Computed values

Within B2GP-PLYP-D3(BJ)//ωB97X-D3(BJ), gaseous TiCpBr2 (name: dibromo(cyclopentadienyl)titanium) (remark: not checked against measurements) is found to have a vertical ionization energy of 7.39 eV, an ionization energy (adiabatic) of 7.33 eV, an electron affinity (vertical) of 1.17 eV, an adiabatic electron affinity EA_ad of 1.50 eV and an anion VDE of 1.75 eV.
Within CCSD(T)//ωB97X-D3(BJ), gaseous SnF3I (name: trifluoroiodotin) (remark: not checked against measurements) is found to have a vertical ionization energy of 11.14 eV, an ionization energy (adiabatic) of 10.63 eV and an adiabatic electron affinity EA_ad of 2.54 eV.
Within r2SCAN-D4//ωB97X-D3(BJ), gaseous HfCpCl (name: chloro(cyclopentadienyl)hafnium) (remark: not checked against measurements; a ground state's spin is unsure) is found to have a vertical ionization energy of 6.83 eV, an ionization energy (adiabatic) of 6.44 eV, an electron affinity (vertical) of 0.67 eV and an adiabatic electron affinity EA_ad of 0.69 eV.
gaseous SiH(vinyl) (name: hydrido(vinyl)silicon) was studied in ωB97M-V//ωB97X-D3(BJ) (remark: not checked against measurements), where its vertical ionization energy equals 8.66 eV, its ionization energy (adiabatic) equals 8.23 eV, its electron affinity (vertical) equals 0.78 eV, its adiabatic electron affinity EA_ad equals 0.89 eV and its anion VDE equals 0.92 eV.
gaseous AlHCl (name: chlorohydridoaluminium) was studied in r2SCAN-D4//ωB97X-D3(BJ) (remark: not checked against measurements), where its vertical ionization energy equals 8.42 eV, its electron affinity (vertical) equals 0.97 eV, its adiabatic electron affinity EA_ad equals 1.39 eV and its anion VDE equals 1.73 eV.
Within ωB97M-V//ωB97X-D3(BJ), gaseous Al(MeCp) (name: (methylcyclopentadienyl)aluminium) (remark: not checked against measurements) is found to have a vertical ionization energy of 7.89 eV and an ionization energy (adiabatic) of 7.55 eV.
Within r2SCAN-D4//ωB97X-D3(BJ), gaseous SiMe3(NMe2) (name: (dimethylamino)trimethylsilane (DMATMS)) (remark: not checked against measurements) is found to have a vertical ionization energy of 7.72 eV and an ionization energy (adiabatic) of 7.24 eV.
gaseous SbH2I (name: dihydridoiodoantimony) was studied in ωB97M-V//ωB97X-D3(BJ) (remark: not checked against measurements), where its vertical ionization energy equals 9.15 eV, its ionization energy (adiabatic) equals 9.10 eV and its adiabatic electron affinity EA_ad equals 1.36 eV.
Within r2SCAN-D4//ωB97X-D3(BJ), gaseous TiHCl (name: chlorohydridotitanium) (remark: not checked against measurements) is found to have a vertical ionization energy of 8.02 eV, an ionization energy (adiabatic) of 7.73 eV and an electron affinity (vertical) of 0.80 eV.
Within CCSD(T)//ωB97X-D3(BJ), gaseous TiCp(OH) (name: (cyclopentadienyl)(hydroxo)titanium) (remark: not checked against measurements) is found to have a vertical ionization energy of 6.24 eV and an ionization energy (adiabatic) of 6.11 eV.
gaseous AsCl2 (name: arsenic dichloride) was studied in CCSD(T)//ωB97X-D3(BJ) (remark: not checked against measurements), where its vertical ionization energy equals 8.71 eV, its ionization energy (adiabatic) equals 8.61 eV and its electron affinity (vertical) equals 1.55 eV.
Within r2SCAN-D4//ωB97X-D3(BJ), gaseous B(OMe)2 (name: dimethoxoboron) (remark: not checked against measurements) is found to have a vertical ionization energy of 7.97 eV, an ionization energy (adiabatic) of 6.19 eV, an electron affinity (vertical) of -0.02 eV, an adiabatic electron affinity EA_ad of 0.27 eV and an anion VDE of 0.59 eV.
gaseous IrOBr4 (name: tetrabromooxoiridium) was studied in B2GP-PLYP-D3(BJ)//ωB97X-D3(BJ) (remark: not checked against measurements; lacks the spin-orbit correction), where its vertical ionization energy equals 9.88 eV.
gaseous GeBr2I2 (name: dibromodiiodogermane) was studied in B2GP-PLYP-D3(BJ)//ωB97X-D3(BJ), where its vertical ionization energy equals 9.66 eV.
gaseous MoH(CO)2 (name: dicarbonylhydridomolybdenum) was studied in ωB97M-V//ωB97X-D3(BJ) (remark: not checked against measurements), where its vertical ionization energy equals 7.75 eV and its electron affinity (vertical) equals 1.14 eV.
gaseous CoMe (name: methylcobalt) was studied in r2SCAN-D4//ωB97X-D3(BJ) (remark: not checked against measurements), where its vertical ionization energy equals 7.68 eV, its ionization energy (adiabatic) equals 7.65 eV and its electron affinity (vertical) equals 0.63 eV.
gaseous ReO(NH2) (name: amidooxorhenium) was studied in r2SCAN-D4//ωB97X-D3(BJ) (remark: not checked against measurements), where its vertical ionization energy equals 7.81 eV, its ionization energy (adiabatic) equals 7.79 eV and its electron affinity (vertical) equals 1.10 eV.
Within PBE0-D3(BJ)//ωB97X-D3(BJ), gaseous Sn(O2CH)2 (name: bis(formato)tin) (remark: not checked against measurements) is found to have a vertical ionization energy of 9.57 eV, an ionization energy (adiabatic) of 9.18 eV, an electron affinity (adiabatic, anion rearranged) of 1.06 eV and a vertical detachment energy of the rearranged anion of 1.98 eV.
Within CCSD(T)//ωB97X-D3(BJ), gaseous SiH3(nBu) (name: butylsilane) (remark: not checked against measurements) is found to have a vertical ionization energy of 10.60 eV and an ionization energy (adiabatic) of 9.59 eV.
gaseous GeCl3(OSiMe3) (name: trichloro(trimethylsiloxy)germane) was studied in r2SCAN-D4//ωB97X-D3(BJ) (remark: not checked against measurements), where its vertical ionization energy equals 9.83 eV, its ionization energy (adiabatic) equals 9.19 eV, its electron affinity (vertical) equals 0.32 eV, its adiabatic electron affinity EA_ad equals 1.80 eV and its anion VDE equals 3.43 eV.
Within PBE0-D3(BJ)//ωB97X-D3(BJ), gaseous GeMe3(OPh) (name: trimethyl(phenoxy)germane) (remark: not checked against measurements) is found to have a vertical ionization energy of 8.14 eV and an ionization energy (adiabatic) of 7.42 eV.
Within PBE0-D3(BJ)//ωB97X-D3(BJ), gaseous Mo(PMe3) (name: (trimethylphosphine)molybdenum) (remark: not checked against measurements; a ground state's spin is unsure) is found to have a vertical ionization energy of 5.01 eV, an ionization energy (adiabatic) of 4.90 eV, an electron affinity (vertical) of 0.02 eV and an adiabatic electron affinity EA_ad of 0.02 eV.
gaseous BMe2(NSi2H6) (name: (disilylamino)dimethylborane) was studied in r2SCAN-D4//ωB97X-D3(BJ) (remark: this method's mean absolute error is over its lab check's limit), where its vertical ionization energy equals 9.52 eV.
gaseous WH (name: tungsten monohydride) was studied in r2SCAN-D4//ωB97X-D3(BJ) (remark: not checked against measurements; includes a large, rough spin-orbit shift), where its vertical ionization energy equals 8.22 eV, its ionization energy (adiabatic) equals 8.21 eV, its electron affinity (vertical) equals 0.74 eV, its adiabatic electron affinity EA_ad equals 0.75 eV and its anion VDE equals 0.77 eV.